compound; space group; functional; magnetic moment [μ_B/atom]
K₄PbO₃; P1̄, triclinic; r2SCAN meta-GGA; 0.00